Formula	Space group	System	Functional	Remark	Result
monoclinic HfO2	P21/c	Al on Hf's site next to W on Hf's site, charge 0, spin 1/2, about C1 symmetry	r²SCAN on HSE06 geometries	-	net unpaired spin on all aluminum atoms combined 0.00 electrons; net unpaired spin on all hafnium atoms combined 0.05 electrons; net unpaired spin on all oxygen atoms combined 0.23 electrons; net unpaired spin on all tungsten atoms combined 0.73 electrons
corundum (aluminium oxide)	-	point defect Tc(Al), +1 charge state, S = 3/2, symmetry close to C3	r²SCAN on HSE06 geometries	-	net unpaired spin on all aluminum atoms combined 0.05 electrons; net unpaired spin on all oxygen atoms combined 0.62 electrons; net unpaired spin on all technetium atoms combined 2.33 electrons
monoclinic gallia	-	(Fe(Ga) + Al(Ga)) complex, charge +1, spin 2, on the Ga site with 6 O at a mean 2.00 Å and the Ga site with 6 O at a mean 2.00 Å, about C1 symmetry	PBEsol on HSE06 geometries	the ground state is unsure	net unpaired spin on all aluminum atoms combined 0.00 electrons; net unpaired spin on all iron atoms combined 3.20 electrons; net unpaired spin on all gallium atoms combined 0.05 electrons; net unpaired spin on all oxygen atoms combined 0.74 electrons
w-aluminium nitride	-	point defect Os(Al), -2 charge state, S = 3/2, near-C3v symmetry	r²SCAN on HSE06 geometries	-	net unpaired spin on all aluminum atoms combined 0.36 electrons; net unpaired spin on all nitrogen atoms combined 0.71 electrons; net unpaired spin on all osmium atoms combined 1.92 electrons
A-type lanthanum(III) oxide	-	(Sr(La) + Al(La)) complex, 0 charge state, S = 1/2, symmetry close to C1	HSE06 hybrid DFT	a lower, rearranged state exists	net unpaired spin on all aluminum atoms combined 0.00 electrons; net unpaired spin on all lanthanum atoms combined -0.01 electrons; net unpaired spin on all oxygen atoms combined 1.01 electrons; net unpaired spin on all strontium atoms combined 0.00 electrons
HfSiO4	I41/amd	Al on Si's site next to Al on Si's site, charge -1, spin 1/2, about Cs symmetry	r²SCAN on HSE06 geometries	this charge is never the stable one	net unpaired spin on all aluminum atoms combined -0.01 electrons; net unpaired spin on all hafnium atoms combined -0.03 electrons; net unpaired spin on all oxygen atoms combined 1.04 electrons; net unpaired spin on all silicon atoms combined 0.00 electrons
rutile stannic oxide	-	(Nb(Sn) + Al(Sn)) complex, +1 charge state, S = 1/2, symmetry close to Cs	PBEsol on HSE06 geometries	-	net unpaired spin on all aluminum atoms combined -0.01 electrons; net unpaired spin on all niobium atoms combined 0.00 electrons; net unpaired spin on all oxygen atoms combined 1.03 electrons; net unpaired spin on all tin atoms combined -0.03 electrons
ordered Hf₀.₅Zr₀.₅O₂	Pc	(W(Hf) + Al(Zr)) complex, polar orthorhombic polymorph, (001) planes occupied alternately by hafnium and zirconium, defect with net charge 0, electron spin 1/2 and symmetry close to C1	DD-PBE0 on HSE06 geometries	-	net unpaired spin on all aluminum atoms combined 0.00 electrons; net unpaired spin on all hafnium atoms combined 0.02 electrons; net unpaired spin on all oxygen atoms combined 0.21 electrons; net unpaired spin on all tungsten atoms combined 0.74 electrons; net unpaired spin on all zirconium atoms combined 0.02 electrons
4H-SiC	P63mc	Al on Si's site next to B on C's site, 4H polytype, charge -1, spin 1/2, on the hexagonal site of Si and the quasi-cubic site of C, about Cs symmetry	r²SCAN on HSE06 geometries	-	net unpaired spin on all aluminum atoms combined 0.14 electrons; net unpaired spin on all boron atoms combined 0.46 electrons; net unpaired spin on all carbon atoms combined 0.32 electrons; net unpaired spin on all silicon atoms combined 0.07 electrons
Si2N2O	Cmc21	Al on Si's site next to Al on Si's site, charge +1, spin 3/2, about C1 symmetry	PBEsol on HSE06 geometries	not a gapped ground state in this method	net unpaired spin on all aluminum atoms combined 0.00 electrons; net unpaired spin on all nitrogen atoms combined 2.62 electrons; net unpaired spin on all oxygen atoms combined 0.37 electrons; net unpaired spin on all silicon atoms combined 0.01 electrons
hexagonal gallium(III) nitride	-	(Mn(Ga) + Al(Ga)) complex, net charge 0, S = 2 spin state, roughly Cs-symmetric	PBEsol on HSE06 geometries	-	net unpaired spin on all aluminum atoms combined 0.01 electrons; net unpaired spin on all gallium atoms combined 0.14 electrons; net unpaired spin on all manganese atoms combined 3.56 electrons; net unpaired spin on all nitrogen atoms combined 0.29 electrons
cubic Y2O3	Ia-3	Al on Y's site next to interstitial H, charge 0, spin 1/2, on the Y site with 6 O at a mean 2.28 Å, about C1 symmetry	HSE06 hybrid DFT	this charge is never the stable one	net unpaired spin on all aluminum atoms combined 0.00 electrons; net unpaired spin on all hydrogen atoms combined 0.55 electrons; net unpaired spin on all oxygen atoms combined 0.44 electrons; net unpaired spin on all yttrium atoms combined 0.02 electrons